First-principles data

| Crystal | Symmetry | System | Theory | Remark | Result |
|---|---|---|---|---|---|
| Si-I | - | vanadium interstitial defect, N↑ − N↓ equivalent to 4 μB at q = +1 and 5 μB at q = 0 | HSE06 | the spin is unsure; this level is far from its measurements; such values missed their lab check | relaxation energy (charge +1, from the geometry of charge 0) 0.03 eV; Huang Rhys factor (charge +1, from the geometry of charge 0) 1.0; effective phonon energy (charge +1, along the +1/0 configuration coordinate) 31 meV; relaxation energy (charge 0, from the geometry of charge +1) 0.03 eV; Huang Rhys factor (charge 0, from the geometry of charge +1) 0.99; effective phonon energy (charge 0, along the +1/0 configuration coordinate) 31 meV |
| monoclinic HfO2 | P21/c | interstitial N, net spin 1 μB at charge 0 and 0 μB at charge -1 | DD-r²SCAN | such values missed their lab check | relaxation energy (charge 0, from the geometry of charge -1) 1.66 eV; Huang Rhys factor (charge 0, from the geometry of charge -1) 57; effective phonon energy (charge 0, along the 0/-1 configuration coordinate) 26 meV; relaxation energy (charge -1, from the geometry of charge 0) 1.82 eV; Huang Rhys factor (charge -1, from the geometry of charge 0) 45; effective phonon energy (charge -1, along the 0/-1 configuration coordinate) 37 meV |
| wurtzite AlN | - | ruthenium incorporated on the aluminum sublattice (Ru_Al), N↑ − N↓ equivalent to 0 μB at q = +1 and 1 μB at q = 0 | r2SCAN | such values missed their lab check | relaxation energy (charge +1, from the geometry of charge 0) 0.72 eV; Huang Rhys factor (charge +1, from the geometry of charge 0) 11; effective phonon energy (charge +1, along the +1/0 configuration coordinate) 56 meV; relaxation energy (charge 0, from the geometry of charge +1) 0.73 eV; Huang Rhys factor (charge 0, from the geometry of charge +1) 11; effective phonon energy (charge 0, along the +1/0 configuration coordinate) 55 meV |
| 4H-SiC | - | rhenium incorporated on the silicon sublattice (Re_Si), at the k site of Si, total magnetic moment 1 μ_B for q = +2 and 2 μ_B for q = +1 | DD-r²SCAN | such values missed their lab check | relaxation energy (charge +2, from the geometry of charge +1) 0.33 eV; Huang Rhys factor (charge +2, from the geometry of charge +1) 3.8; effective phonon energy (charge +2, along the +2/+1 configuration coordinate) 79 meV; relaxation energy (charge +1, from the geometry of charge +2) 0.34 eV; Huang Rhys factor (charge +1, from the geometry of charge +2) 3.9; effective phonon energy (charge +1, along the +2/+1 configuration coordinate) 79 meV |
| sapphire (Al2O3) | - | antimony incorporated on the aluminum sublattice (Sb_Al), N↑ − N↓ equivalent to 0 μB at q = 0 and 1 μB at q = -1 | HSE06 | such values missed their lab check | relaxation energy (charge 0, from the geometry of charge -1) 1.72 eV; Huang Rhys factor (charge 0, from the geometry of charge -1) 48; effective phonon energy (charge 0, along the 0/-1 configuration coordinate) 30 meV; effective phonon energy (charge -1, along the 0/-1 configuration coordinate) 27 meV; emission width at 0 K (hole capture at charge -1) 0.62 eV |
| beta-Si3N4 | - | iron incorporated on the silicon sublattice (Fe_Si), N↑ − N↓ equivalent to 4 μB at q = 0 and 5 μB at q = -1 | r2SCAN | the spin is unsure; may be a broken-symmetry spin state; from an extrapolated curve; such values missed their lab check | relaxation energy (charge 0, from the geometry of charge -1) 0.57 eV; Huang Rhys factor (charge 0, from the geometry of charge -1) 6.7 |
| monoclinic ZrO2 | - | sulfur incorporated on the oxygen sublattice (S_O), oxygen site having 3 zirconium neighbours, mean distance 2.09 Å, excess of spin-up over spin-down worth 1 μB at charge +1 and 0 μB at charge 0 | HISS | it has rearranged away from the named sites; one charge is never the lowest (negative U); such values missed their lab check | relaxation energy (charge +1, from the geometry of charge 0) 1.13 eV; Huang Rhys factor (charge +1, from the geometry of charge 0) 29; effective phonon energy (charge +1, along the +1/0 configuration coordinate) 33 meV; relaxation energy (charge 0, from the geometry of charge +1) 1.57 eV; Huang Rhys factor (charge 0, from the geometry of charge +1) 38; effective phonon energy (charge 0, along the +1/0 configuration coordinate) 38 meV |
| hexagonal La2O3 | P-3m1 | aluminum incorporated on the lanthanum sublattice (Al_La), N↑ − N↓ equivalent to 0 μB at q = 0 and 1 μB at q = -1 | HISS | depends on the cell's size; such values missed their lab check | relaxation energy (charge 0, from the geometry of charge -1) 1.12 eV; Huang Rhys factor (charge 0, from the geometry of charge -1) 34; effective phonon energy (charge 0, along the 0/-1 configuration coordinate) 28 meV; effective phonon energy (charge -1, along the 0/-1 configuration coordinate) 27 meV |
| C | Fd-3m | interstitial H, net spin 1 μB at charge 0 and 0 μB at charge -1 | HSE06 | such values missed their lab check | relaxation energy (charge 0, from the geometry of charge -1) 0.11 eV; Huang Rhys factor (charge 0, from the geometry of charge -1) 0.94; effective phonon energy (charge 0, along the 0/-1 configuration coordinate) 118 meV; relaxation energy (charge -1, from the geometry of charge 0) 0.12 eV; Huang Rhys factor (charge -1, from the geometry of charge 0) 1.0; effective phonon energy (charge -1, along the 0/-1 configuration coordinate) 120 meV |
| ZnGaInO4 | P2/m | iridium incorporated on the gallium sublattice (Ir_Ga), ordered cations, spin moment of 1 μB in the +1 charge state and 2 μB in the 0 charge state | r2SCAN | from an extrapolated curve; such values missed their lab check | relaxation energy (charge 0, from the geometry of charge +1) 0.98 eV; Huang Rhys factor (charge 0, from the geometry of charge +1) 26 |
| hexagonal GaN | - | germanium incorporated on the nitrogen sublattice (Ge_N), M_tot = 0 μ_B at q = +5, M_tot = 1 μ_B at q = +4, metastable state at q = +5 | r2SCAN | it has rearranged away from the named sites; the same atoms are lower as another defect; one charge is never the lowest (negative U); an unsure charge correction; one charge would lose its carrier to a band; such values missed their lab check | relaxation energy (charge +5, from the geometry of charge +4) 0.53 eV; Huang Rhys factor (charge +5, from the geometry of charge +4) 17; effective phonon energy (charge +5, along the +5/+4 configuration coordinate) 25 meV; relaxation energy (charge +4, from the geometry of charge +5) 0.61 eV; Huang Rhys factor (charge +4, from the geometry of charge +5) 18; effective phonon energy (charge +4, along the +5/+4 configuration coordinate) 28 meV |
| diamond-cubic Ge | Fd-3m | vacancy–antimony defect pair (V_Ge–Sb_Ge), N↑ − N↓ equivalent to 1 μB at q = -2 and 0 μB at q = -3 | DD-r²SCAN | less sure for a partly filled level; depends on the cell's size; such values missed their lab check | relaxation energy (charge -2, from the geometry of charge -3) 0.04 eV; Huang Rhys factor (charge -2, from the geometry of charge -3) 3.3; effective phonon energy (charge -2, along the -2/-3 configuration coordinate) 12 meV; relaxation energy (charge -3, from the geometry of charge -2) 0.05 eV; Huang Rhys factor (charge -3, from the geometry of charge -2) 3.5; effective phonon energy (charge -3, along the -2/-3 configuration coordinate) 13 meV |
| tungstenite (WS2) | P6_3/mmc | gold incorporated on the tungsten sublattice (Au_W) | r²SCAN+rVV10 with HSE06 band edges | unreliable, as a larger cell changes the relaxation energy greatly | relaxation energy (electron capture at charge 0) 0.01 eV |
| zinc-blende InP | - | phosphorus vacancy (V_P), N↑ − N↓ equivalent to 1 μB at q = +2 and 0 μB at q = +1 | DD-r²SCAN | one charge is never the lowest (negative U); from an extrapolated curve; such values missed their lab check | relaxation energy (charge +2, from the geometry of charge +1) 0.62 eV |
| ZrHfO4 | Pc | tungsten incorporated on the hafnium sublattice (W_Hf), N↑ − N↓ equivalent to 1 μB at q = -5 and 0 μB at q = -6 | HISS | one charge is never the lowest (negative U); the same atoms are lower as another defect; a lower electronic state was found; an unsure charge correction; such values missed their lab check | relaxation energy (charge -5, from the geometry of charge -6) 1.13 eV; Huang Rhys factor (charge -5, from the geometry of charge -6) 48; effective phonon energy (charge -5, along the -5/-6 configuration coordinate) 19 meV; relaxation energy (charge -6, from the geometry of charge -5) 1.23 eV; Huang Rhys factor (charge -6, from the geometry of charge -5) 39; effective phonon energy (charge -6, along the -5/-6 configuration coordinate) 26 meV |
| quartz (SiO2) | P3_221 | bromine incorporated on the oxygen sublattice (Br_O), N↑ − N↓ equivalent to 0 μB at q = +1 and 1 μB at q = 0 | r2SCAN | such values missed their lab check | relaxation energy (charge +1, from the geometry of charge 0) 3.07 eV |
| zinc-blende SiGe | F-43m | nickel incorporated on the silicon sublattice (Ni_Si), alloy with ordered site occupancy, spin-only moment 1 μ_B at charge state -1, 2 μ_B at charge state -2 | DD-r²SCAN | the spin is unsure; such values missed their lab check | relaxation energy (charge -1, from the geometry of charge -2) 0.07 eV; Huang Rhys factor (charge -1, from the geometry of charge -2) 4.8; effective phonon energy (charge -1, along the -1/-2 configuration coordinate) 14 meV; relaxation energy (charge -2, from the geometry of charge -1) 0.10 eV; Huang Rhys factor (charge -2, from the geometry of charge -1) 6.8; effective phonon energy (charge -2, along the -1/-2 configuration coordinate) 14 meV |
| β-Ga2O3 | C2/m | arsenic incorporated on the oxygen sublattice (As_O), oxygen site having 3 gallium neighbours, mean distance 1.91 Å, excess of spin-up over spin-down worth 1 μB at charge 0 and 0 μB at charge -1 | HISS | one charge is never the lowest (negative U); such values missed their lab check | relaxation energy (charge 0, from the geometry of charge -1) 1.17 eV; Huang Rhys factor (charge 0, from the geometry of charge -1) 40; effective phonon energy (charge 0, along the 0/-1 configuration coordinate) 24 meV; relaxation energy (charge -1, from the geometry of charge 0) 1.20 eV; Huang Rhys factor (charge -1, from the geometry of charge 0) 39; effective phonon energy (charge -1, along the 0/-1 configuration coordinate) 26 meV |